r2SCAN+rVV10 predicts that the reaction O-SiMe3* + ZnEt2 → O-ZnEt* + SiMe3Et (inhibitor's displacement; following O-H* + SiMe3(NMe2) → O-SiMe3* + HNMe2; the grafted Si is bonded to one O of the surface) on α-phase Al₂O₃(0001) surface after hydroxylation, with an areal density of bridging OH of 15.3 nm⁻² (1.37 nm² slab cell) has a length of the newly formed Zn-O bond in the product of 1.86 Å. r2SCAN+rVV10 gives the reaction O-H* + O-ZnMe* → (O)2Zn* + CH4 (later ligand exchange; following O-H* + ZnMe2 → O-ZnMe* + CH4; the grafted Zn is bonded to one O of the surface) on OH-covered a-SiO₂ with 4.1 OH nm⁻² (1.45 nm² slab cell) (remark: may be largely strain; one patch of a glass that a learned potential made) a length of the newly formed Zn-O bond in the product of 1.79 Å. r2SCAN+rVV10 predicts that the reaction O-H* + O-ZnEt* → (O)2Zn* + C2H6 (later ligand exchange; following O-H* + ZnEt2 → O-ZnEt* + C2H6; the grafted Zn is bonded to one O and one OH of the surface) on hydroxylated bixbyite In2O3(111), with 3.4 bridging OH per nm² (1.78 nm² cell) (remark: may be largely strain) has a length of the newly formed Zn-O bond in the product of 1.88 Å. r2SCAN+rVV10 gives the reaction O-H* + ZnMe2 → O-ZnMe* + CH4 (first ligand exchange) on hydroxylated β-Ga2O3(010), with 5.8 terminal OH and 5.8 bridging OH per nm² (1.37 nm² cell) a length of the newly formed Zn-O bond in the product of 1.95 Å.